| Formula | Space group | Method | Incompressibility [GPa] |
|---|---|---|---|
| ordered LiVSe0.5S2.5 | P1 | MACE-MPA-0 (machine-learned potential) | 13 |
| CaHfNi2 | P4/mmm | PBEsol | 86 |
| ZrTaMo2 | Fm-3m | PBEsol | 201 |
| Ca2RhGaN | P4/mmm | PET-OMat-S (machine-learned potential) | 72 |
| HfCoCuSi2 | I-4m2 | PBEsol | 183 |
| NaTlSe2 | P-6m2 | PBEsol | 28 |
| In3GaSb4 | R-3m | PET-OMat-S (machine-learned potential) | 48 |
| KVBr6 | F-43m | PBEsol | 11 |